Computed values

| compound | symmetry | case | method | remark | result |
|---|---|---|---|---|---|
| tetragonal AlScGe | P4/nmm | neutral Al_Ge center, 24-atom cell | r²SCAN+SOC | - | electronic DOS in a window of about ±0.4 eV centered on the Fermi energy 0.467 states/eV per atom |
| FePt2 | I4/mmm | (110) surface, 9.6 Å film | rVV10 | - | electronic DOS in a window of about ±0.2 eV centered on the Fermi energy 0.901 states/eV per atom; spin polarization near the Fermi level -29.11 %; largest on-site spin moment 3.061 μB |
| orthorhombic InBiZnS4 | Imma | neutral V_In center, 28-atom cell, from the pure elements | r²SCAN+D4 | doubtful: it includes the strain energy of another functional's geometry | formation energy E_f 4.7 eV |
| cubic SnMgSr2 | Fm-3m | - | rev-vdW-DF2 | doubtful: it includes the strain energy of another functional's geometry | enthalpy of formation -0.4 eV/atom |
| orthorhombic ScCsTe2 | Cmcm | - | HSE | - | calculated band gap 1.6 eV |
| monoclinic Bi3SnAsS7 | Cm | - | PET-MAD-S 1.6 (machine-learned potential) | - | enthalpy of formation -0.4 eV/atom |
| triclinic Al4In2N3P3 | P1 | neutral V_Al center (site 1 of 4), 24-atom cell | r²SCAN | - | electronic DOS in a window of about ±0.4 eV centered on the Fermi energy 0.116 states/eV per atom |
| orthorhombic Hg3S2Se | Cmc21 | - | HISS+SOC | - | calculated minimum vertical band gap 0.583 eV |
| tetragonal Ga2IrTi5 | I4/mmm | Al_Ga center, 12.5% Al | HSE | doubtful: the cells may differ in a second way, such as a distortion that only some of them made, so their differences needn't come from the stated change | electronic DOS in a window of about ±0.4 eV centered on the Fermi energy 0.480 states/eV per atom |
| rhombohedral Al5CuTi | R3m | Zr_Ti center, 1 in 4 | MACE-MPA-0 (machine-learned potential) | - | ΔE_sub 0.2 eV |
| tetragonal Nb2TaSi2 | P4/mbm | - | HSE12 | - | calculated band gap 0.0 eV |
| tetragonal CuNiV2 | P4/mmm | - | r²SCAN | - | enthalpy of formation 0.0 eV/atom |
| β-PbO2 | P42/mnm | (110) surface, 10.6 Å film | optB86b-vdW | - | ionization potential 7.4 eV |
| cubic PtGaAlIn6O8 | F-43m | - | SevenNet-l3i5 (machine-learned potential) | - | enthalpy of formation -1.6 eV/atom |
| tetragonal Ag3Zr2 | I4/mmm | (110) slab, 9.5 Å film | DFT-LDA | - | electronic DOS in a window of about ±0.2 eV centered on the Fermi energy 0.798 states/eV per atom |
| rhombohedral double perovskite TaBiBa2O6 | - | Se_Ta center, 1 in 4 | SCAN+rVV10 | doubtful | total spin moment m_s of the cell 0.111 μB; largest on-site spin moment 0.030 μB |
| HfPtSi | Pnma | Bi substituting for Hf, 1 in 8 | MACE-MPA-0+D3(BJ) (machine-learned potential) | - | ΔE_sub 4.3 eV |
| tetragonal Pd4RhTi5 | P4/mmm | - | rVV10 | doubtful: it includes the strain energy of another functional's geometry | enthalpy of formation -0.5 eV/atom |
| tetragonal tetratantalum hafnium pentacarbide | I4/m | (001) slab, 8.9 Å film | GGA-PBEsol | - | electron work function 3.6 eV |
| tetragonal Ga4Nb2Ti | I4/mmm | (101) slab, 12.6 Å film | GGA-PBEsol | - | calculated band gap 0.0 eV |
| rhombohedral cesium lead tribromide | R-3c | Ga_Pb center, 1 in 6 | GGA-PBEsol | doubtful: the moment doesn't fit the electron count, so bands are partly filled on this k-mesh | total spin moment m_s of the cell 0.556 μB; largest on-site spin moment 0.161 μB |
| In3S4 | P-1 | Se substituting for S (5-fold site), 1 in 20 | DFT-LDA | doubtful: it includes the strain energy of another functional's geometry | ΔE_sub 0.4 eV |
| tetragonal Ta25Ca2C27 | I4/mmm | middle pair | r²SCAN | doubtful | E_int of the pair (< 0 for attraction) 0.540 eV |
| hexagonal Hg2Ca | P6/mmm | (11-20) slab, 7.3 Å film | HSEsol | doubtful: it includes the strain energy of another functional's geometry | specific surface energy 0.9 J/m^2 |
| La2RhAs2 | P63/mmc | (10-10) surface, 11.0 Å film | HSE | - | electron work function 3.2 eV |
| orthorhombic Ru5Nb2Ta | Pbam | (100) slab, 8.1 Å film | GGA-PBEsol | - | specific surface energy 3.1 J/m^2 |
| trigonal CuCoRhIr | P3m1 | (11-20) slab, 5.3 Å film | HSE | - | calculated band gap 0.0 eV |
| rhombohedral Bi2ZnK2Cs2 | R-3m | - | DFT-LDA | - | enthalpy of formation -0.4 eV/atom |
| monoclinic SnPb5S4Se2 | Pm | neutral V_Pb center (site 1 of 5), 24-atom cell | r²SCAN | - | mean outward relaxation of the nearest neighbours around the defect 0.026 Å |
| tetragonal PtNi3Si4Ge4 | I4/mmm | - | HSE | - | calculated band gap 0.0 eV |
| tetragonal Al2IrTa | P4/mmm | Zn_Al center, 1 in 16 | r²SCAN | - | electronic DOS in a window of about ±0.4 eV centered on the Fermi energy 0.232 states/eV per atom |
| cubic Zn4MoZr | F-43m | neutral Zn_Zr center, 24-atom cell, from the pure elements | HSE | doubtful: it includes the strain energy of another functional's geometry | formation energy E_f 2.9 eV |